PW91 predicts that a neutral Ru self-interstitial in eta-NRu2Zr4 (relative to the pure elements, supercell of 28 atoms) (remark: doubtful: it includes the strain energy of another functional's geometry) has a formation enthalpy of 4.91 eV.

GGA-PBEsol gives a vanadium-on-W substitution (site 3 of 4) in monoclinic S5Se3W4 in Pm, #6 (12.5% V-doped) (remark: doubtful) a total magnetic moment per cell of 0.000 Bohr magnetons and a largest on-site spin moment of 0.000 Bohr magnetons.

GGA-PBEsol predicts that a neutral N self-interstitial in theta-NTa in P-6m2, #187 (supercell of 36 atoms) has a N(E) within ~0.4 eV of E_F of 0.109 states/eV per atom.

GGA-PBE gives HfZrAuGa3 in R3m a cell parameter a of 5.327 angstrom and a c of 13.02 angstrom.

HSE predicts that a 2D slab of rhombohedral Sb2Te3 (1-layer) has a computed smallest valence-to-conduction band gap at the same k-point of 1.214 eV.

r2SCAN+D3(BJ) predicts that the (001) surface of monoclinic Be2Na2O3 in P21/c, #14 (12.3 Å thick layer) has a γ_surf of 1.19 J/m².

GGA-PBE gives the (101) surface of tetragonal Al4CuPt in P4/mmm, #123 (6.7 Å thick layer) a γ_surf of 1.15 J/m².

HSE predicts that the (100) surface of monoclinic GaPRu2 in P21, #4 (4.8 Å thick layer) (remark: doubtful: the step to a band edge, which was taken from another method's bands, may not hold here) has a computed bandgap of 0.19 eV.

GGA-PBEsol predicts that the (0001) surface of trigonal GeSiTa in P3212, #153 (4.4 Å thick layer) has a γ_surf of 2.05 J/m².

revPBE predicts that Ge substituting for B in In2BAs3 in P3m1 (under +3% of biaxial strain in the (0001) plane (on the ordered crystal's own axes), 1 in 4) (remark: doubtful: it includes the strain energy of another functional's geometry) has a substitutional energy of -2.08 eV.

GGA-PBE gives a film, in (110) orientation, of K (about 11 Å thick, with lead in place of the outermost potassium) a WF of 4.28 eV.

MACE-MPA-0 (machine-learned potential) predicts that MoSiC2 in P3m1 has a formation energy from the elements of 0.15 eV/atom.